The band of the wag of CH2 bonded to C and N (one mode per cell) at the reacting site after the step (O)2Hf(NEtMe)2* + H2O → (O)2Hf(NEtMe)(OH)* + HNEtMe (earlier: Hf(NEtMe)4 binds at O-H and loses NEtMe as HNEtMe, then the grafted group loses NEtMe as HNEtMe to another O-H) on OH-terminated amorphous SiO2 (4.1 OH nm⁻²) (1.5 nm² cell) was studied in r²SCAN+rVV10 (remark: not checked against measurements; one small patch, and a learned potential made the glass; the product may have lower forms), where its IR band intensity per simulation cell (electric field along the surface normal) equals 0.0 km/mol. Within DFT-PBEsol, the band of the antisymmetric C-H stretch of CH2 bonded to C and Si (one mode per cell) at the reacting site after the step N-H* + Si(nPr)(OMe)3 → N-Si(nPr)(OMe)2* + MeOH on β-Si3N4(0001) with surface densities of 6.0 nm⁻² for NH2 and 6.0 nm⁻² for NH (1.5 nm² cell) (remark: not checked against measurements; the product may have lower forms; rough, from few k-points) is found to have a sum of the two in-plane components of the infrared intensity per cell of 1.2 km/mol. The band of the C-H stretch of CH bonded to two C, Pt and Ru (4 modes per cell) at the reacting site after the step Pt(MeCp)Me3 → C9H15Pt* + H* (Pt(MeCp)Me3 dissociates at a C-H bond of the ring's methyl) on clean Ru(0001) (1.0 nm² cell) was studied in r²SCAN+rVV10 (remark: not checked against measurements; the product may have lower forms), where its IR band intensity per simulation cell (electric field along the surface normal) equals 0.6 km/mol. The band of the antisymmetric Hf-O stretch of OH bonded to two Hf (one mode per cell) at the reacting site after the step O-H* + HfI4 → O-HfI3* + HI on hydroxylated m-HfO2(-111) surface (OH coverage: 2.3 nm⁻² terminal, 2.3 nm⁻² bridging) (1.3 nm² cell) was studied in r²SCAN+rVV10 (remark: not checked against measurements; the product may have lower forms; less sure, as it couples to atoms that were held), where its IR band intensity per simulation cell (electric field along the surface normal) equals 0.1 km/mol. Within r²SCAN+rVV10, the band of the symmetric C-H stretch of CH3 bonded to N (2 modes per cell) at the reacting site after the step Si-H* + Mo(NtBu)2(NMe2)2 → Si-Mo(NtBu)2(NMe2)* + HNMe2 on H-terminated Si(100)-(2×1) (one H per dimer atom) (1.2 nm² cell) (remark: not checked against measurements; the product may have lower forms) is found to have an IR band intensity per simulation cell (electric field along the surface normal) of 31 km/mol. Within DFT-PBEsol, the band of the C-C stretch of CH3 bonded to C (the lower in wavenumber of 2 such; one mode per cell) at the reacting site after the step AsH2C(CH3)3(g) → AsHC(CH3)3* + H* (at two bonded surface atoms (bare Al and bare As)) on clean (110) surface of AlAs (1.4 nm² cell) (remark: not checked against measurements; the product may have lower forms) is found to have an IR band intensity per simulation cell (electric field along the surface normal) of 1.1 km/mol. Within r²SCAN+rVV10, the band of the N-H stretch of NH bonded to two Mo and N (one mode per cell) at the reacting site after the step N2H4 → NHNH2* + H* (N2H4 dissociates at a bond to H) on clean Mo(110) (1.1 nm² cell) (remark: not checked against measurements; the product may have lower forms) is found to have an IR band intensity per simulation cell (electric field along the surface normal) of 2.2 km/mol. Within DFT-PBEsol, the band of the Si-O stretch of O bonded to Ga and Si (mixed with the Ga-O stretch of O bonded to Ga and Si; one mode per cell) at the reacting site before the step O-SiH3* + H2O → O-SiH2(OH)* + H2 (earlier: SiH3(NiPr2) binds at O-H and loses NiPr2 as HNiPr2) on OH-terminated amorphous InGaZnO4 (6.9 OH nm⁻²) (1.2 nm² cell) (remark: not checked against measurements; one small patch, and a learned potential made the glass; rough, from few k-points) is found to have a sum of the two in-plane components of the infrared intensity per cell of 330 km/mol.